DFT results

rhombohedral TiBaO₃ (R3m), Rb_{Ba} defect, 1 in 9 by N12 -> largest spin moment on one atom 0.042 μB
Ga₂MnO₄(110) surface (C2/m), 5.7 Å film by PBEsol (remark: not the ground state) -> largest spin moment on one atom 4.070 μB